compound	symmetry	method	net moment [μB per atom]
Ba3FeIr2O9	P63/mmc	r2SCAN	0.00